We ran r²SCAN+rVV10 on the band of the symmetric Si-C stretch of CH3 bonded to Si (mixed with the symmetric Si-O stretch of O bonded to two Si; one mode per cell) at the reacting site before the step O-SiMe3* + Al2Me6 → O-Al2Me5* + SiMe4 (earlier: SiMe3(NMe2) binds at O-H and loses NMe2 as HNMe2) on low-cristobalite SiO<sub>2</sub>(101) (single-silanol coverage: 4.9 nm⁻²) (simulation cell of 1.6 nm²) and found that its average interatomic distance in the bonds that stretch is 1.860 Å and its axial component of the bond's Cartesian interatomic force constant is 15.3 eV/Å².

We ran r2SCAN on the Y-H pair (Y<sub>Al</sub>–H<sub>i</sub>) in Al1 N1 (q = -1) (remark: such values missed their lab check, which had only other elements) and found that its Al 2p ΔBE (initial state, defective minus perfect crystal, 2-atom average at 2.3 Å from the defect center) is -0.71 eV, its Al 2p ΔBE (initial state, defective minus perfect crystal, 2-atom average at 2.8 Å from the defect center) is -0.46 eV, its defect-induced change in the 2p binding energy of one aluminum atom 3.2 Å from the center of the defect (initial-state model, relative to the perfect crystal) is -0.53 eV and its defect-induced change in the 2p binding energy of one aluminum atom 3.5 Å from the center of the defect (initial-state model, relative to the perfect crystal) is -0.41 eV.

When the etch step (*Ge)SiH3 + HCl(g) → *GeH + SiH3Cl(g) (HCl breaking the last Si-Ge back bond) on Ge(111):H (1 H per top Ge) (in-plane cell area of 1.25 nm²) is calculated with r²SCAN+rVV10 (remark: its k-points omit Γ, so the gap may be too wide), the vacuum-aligned HOMO level of the starting slab is -4.67 eV, the vacuum-aligned LUMO level of the starting slab is -3.19 eV and the slab HOMO energy vs. vacuum after reaction, with any gas-phase product removed is -4.69 eV.

We ran rev-vdW-DF2//r²SCAN+rVV10 on the etch step HF(g) → F (on 1 In) + H (on 1 P) (HF splitting its H-F bond, starting over In and P) on (110) face of InP with no preadsorbed species (in-plane cell area of 1.47 nm²) (remark: not checked against measurements) and found that its reactant adsorption energy (negative if bound) is -0.58 eV, its energy of reaction (infinitely separated reactants to product) is -0.67 eV and its energy of the same dissociation relative to the separated reactants, product in its lowest-energy structure found even if bonded otherwise than in the equation is -0.81 eV.

We ran ωB97X-D3(BJ) on the transition state of the gas-phase reaction Hf(MeCp)2(CH3)2 + cyclo[OSiH2OSiH2] → Hf(OSiH2OSiH2(cyclo[C(CH3)CHCHCHCH]))(MeCp)(CH3)2 (singlet path; second reactant: a molecular model of a siloxane ring of two Si; surface modeled: silica) and found that its magnitude of the imaginary vibrational frequency is 146 1/cm and its overall charge on the first reactant's atoms by Hirshfeld (stockholder) partitioning is 0.21 e.

We ran r²SCAN+rVV10 on a freestanding (100)-oriented Hf<sub>0.5</sub>Zr<sub>0.5</sub>O<sub>2</sub> thin film 6 cation layers thick, cut from the ferroelectric orthorhombic Pca2_1 phase (polar axis ∥ c, Hf–Zr alternating planes, 1×2 cell, bare, 2 Lu on Hf and 1 V_O per 51 Å² cell, dopants at the outermost cation layer of the lower-vacuum-level face (as found before doping)) (remark: not checked against measurements; the doped film is only metastable) and found that its mean doping-induced bond-vector change in cation layer 1 from the face with the higher pre-doping vacuum level is 0.01 Å, its mean doping-induced bond-vector change in cation layer 2 from the face with the higher pre-doping vacuum level is 0.01 Å, its mean doping-induced bond-vector change in cation layer 3 from the face with the higher pre-doping vacuum level is 0.02 Å, its mean doping-induced bond-vector change in cation layer 4 from the face with the higher pre-doping vacuum level is 0.04 Å, its mean doping-induced bond-vector change in cation layer 5 from the face with the higher pre-doping vacuum level is 0.13 Å and its mean doping-induced bond-vector change in cation layer 6 from the face with the higher pre-doping vacuum level is 0.49 Å.

We ran ωB97M-V/SMD//B3LYP-D4 on the aqueous oxidation of the Si-Si bond of Si(SiH3)3-SiH3 (a cluster model of silicon) by H2O2 with F⁻ (3 further explicit waters, etchant at 1 mol/L, its parts already together, an alternative to the lowest path found, multistep oxidation) (remark: this method missed its lab check) and found that its Gibbs free energy barrier at 25 °C (largest rise from the reactants or any preceding minimum) is 97.8 kJ mol⁻¹.

We ran r²SCAN on HSE06 geometries on Ta incorporated on the Ga sublattice in Ga1 N1 (+1 charge state, S = 1/2, symmetry close to Cs) and found that its total gallium spin population is 0.13 electrons, its total nitrogen spin population is 0.21 electrons and its total tantalum spin population is 0.66 electrons.

We ran HSE06 on Pd incorporated on the Ge sublattice in rutile GeO<sub>2</sub> [P4<sub>2</sub>/mnm, No. 136] (charge-state-specific ground-state geometry) (remark: not checked against measurements) and found that its acceptor ionization energy (0/-) is 2.93 eV, its pressure dependence of the (0/-1) level above E<sub>V</sub>, d(E<sub>T</sub> − E<sub>V</sub>)/dP is 36 meV/GPa and its linear pressure coefficient of E<sub>CBM</sub> − ε(0/-1) is 17 meV/GPa.

We ran rev-vdW-DF2 on an ordered monolayer of C6H6O (R-OH → RO* + ½ H2, R = phenyl) on unfunctionalized NiAl(110) (coverage 4.33 molecules nm⁻², 2 per surface cell) (remark: this kind of calculation missed its lab check; such tilts were far too large) and found that its average chain tilt angle with respect to the surface normal is 14.5 °.

We ran r²SCAN+rVV10 on the band of the Al-O stretch of OH bonded to Al (mixed with the bend of OH bonded to Al; the 2nd highest in wavenumber of 3 such; one mode per cell) on amorphous Al2O3 with 7.2 OH per nm² (1.1 nm² cell) (remark: such values missed their lab check in r2SCAN+rVV10; one small patch, and a learned potential made the glass) and found that its harmonic normal-mode frequency is 785 1/cm.

When the reactant complex of the gas-phase ligand exchange Rh(Me-amd)(CO)2 + AlCl3 → RhCl(CO)2 + Al(Me-amd)Cl2 (singlet; Me-amd: N,N'-dimethylacetamidinate) is calculated with ωB97X-D3(BJ), the S − ΣS(free reactants) at 298 K, 1 bar is -187.7 J/(mol K) and the overall charge on the first reactant's atoms by Hirshfeld (stockholder) partitioning is 0.38 e.